Calculated properties

SiCl<sub>2</sub> on the (101) face of low-cristobalite SiO<sub>2</sub> bearing 4.9 single silanol groups per nm², coverage 0.61 × 10¹⁴ cm⁻², molecular state | r2SCAN+rVV10 (remark: at best metastable, as a reacted form is lower in r2SCAN+rVV10) | distortion energy of the surface on adsorption: 0.29 eV | adsorbate distortion energy: 0.09 eV | interaction energy (E<sub>int</sub>) of the distorted fragments, adsorbate and surface: -1.25 eV | non-local van der Waals contribution to the adsorption energy: -0.21 eV | ΔZPVE upon adsorption: 0.03 eV | highest harmonic ν̃ of the adsorbate: 447 cm^-1
hydroxylated α-Al<sub>2</sub>O<sub>3</sub>(0001) with a bridging OH density of 15.3 nm⁻², band of the O-H stretch of weakly hydrogen-bonded OH bonded to two Al and Mo (one mode per cell) at the reacting site after the step O-H* + O-MoF5* → (O)2MoF4* + HF (earlier: MoF6 binds at O-H and loses F as HF), 1.4 nm² surface cell | DFT (PBEsol) (remark: not checked against measurements; the product may have lower forms) | integrated IR absorption intensity per cell, polarised along the surface normal: 0.9 km/mol
a-InGaZnO<sub>4</sub> (cooling rate 270 K/ps), Zn atom (bonded to 4 O at 1.89 to 2.03 Å), pristine, quenched model 8 | HSE06 on r2SCAN geometries (remark: such values missed their lab check; a learned potential made the glass) | electric quadrupole interaction constant C_Q(⁶⁷Zn): 19.6 MHz
unpassivated silicon (100) in the p(2×2) tilted-dimer structure, Si atom (in SiH3; bonded to 3 H, and to Si of the surface; one of 2 alike) of reacted Si2H6 (split into 2 × SiH3 (on Si)), coverage = 0.85/nm2 | PBEsol ΔSCF on r2SCAN+rVV10 geometries (remark: its lab check passed, but had no case like this; other products may be lower) | Si 2p3/2 core-electron binding energy (CEBE) from the adsorbate-free substrate's vacuum level on a scale anchored to one measured line: 104.91 eV | Si 2p3/2 binding energy shift relative to the substrate peak: 0.57 eV
Ti-substituted Pca2₁ ZrO<sub>2</sub>, 6.25% of cation sites, (111) film, -3% biaxial strain, Zr<sub>30</sub>Ti<sub>2</sub>O<sub>64</sub> SQS cell, homogeneous polarization switching via the tetragonal phase | DFT (PBEsol) (remark: not checked against measurements) | polarisation switching barrier: 21.6 meV per formula unit | energy difference between the reversed and initial states at fixed dopant positions: -4.2 meV per formula unit | P<sub>sp</sub> (half the switching charge along c): 59.6 μC cm⁻²
Sb-for-Te substitution in a freestanding 2H-phase MoTe<sub>2</sub> monolayer | HSE06 hybrid DFT (remark: not checked against measurements) | E<sub>f</sub>^0 referenced to solid antimony and solid tellurium: 1.37 eV
gas-phase dissociation nBuNH2⁺ → nBu + NH2⁺, parent molecule: butylamine | ωB97M-V//ωB97X-D3(BJ) (remark: not checked against measurements) | E<sub>diss</sub> at 0 K: 6.17 eV
o-hafnium oxide (No. 29), Vac<sub>O</sub>-Vac<sub>O</sub> complex, minimum-energy configuration at every charge state | r2SCAN meta-GGA (remark: not checked against measurements) | defect relaxation volume for q = 0: -4.3 Å3 | dE_f/dε for biaxial strain in the (001) plane, tension positive, q = 0: 21 meV/% | ∂E<sub>form</sub>/∂ε for [100] uniaxial loading with free lateral relaxation, tensile strain positive, charge 0: 7 meV/%
gas-phase reaction [Cu(OEt)]2 → 2 Cu(OEt) | a collision-limit estimate on ωB97M-V//PBE0-D3(BJ) (remark: not checked against measurements; unsure, as CCSD(T) disagrees) | upper bound on log10(k∞/s⁻¹) at 200 °C: -4.4 | upper bound on log10(k∞/s⁻¹) at 300 °C: -0.2 | upper bound on log10(k∞/s⁻¹) at 400 °C: 2.7
amorphous In-Ga-Zn oxide (In:Ga:Zn = 1:3:2), O atom (bonded to 3 Ga; 2.91 Å from the defect) at an O vacancy (charge +2; the missing O was bonded to 3 Ga; nearest metals Ga at 2.3 Å, Ga at 2.6 Å, Ga at 2.8 Å, Ga at 2.8 Å and Zn at 2.9 Å) | HSE06 on r2SCAN geometries (remark: such values missed their lab check; a learned potential made the glass) | ¹⁷O C_Q: 7.08 MHz
substitutional N at a top-layer Al site of the Al-terminated RuAl(100) surface, N displaced from the lattice site after relaxation | r2SCAN+rVV10 on rescaled rev-vdW-DF2 geometries (remark: the same calculation in rev-vdW-DF2 missed its lab check on pure metals) | E<sub>form</sub>(N_Al) with respect to NH<sub>3</sub>(g) − 3/2 H<sub>2</sub>(g) and solid Al: 3.01 eV | ΔE<sub>seg</sub> (this site minus the equivalent site at 5.8 Å depth): -1.96 eV
the reaction SiH(CH3)2* → Si(CH3)2* + H* on Mo(110) | r2SCAN+rVV10//rev-vdW-DF2 (remark: the same calculation in rev-vdW-DF2 missed its lab check) | energy barrier for the surface reaction from the adsorbed initial state: 0.14 eV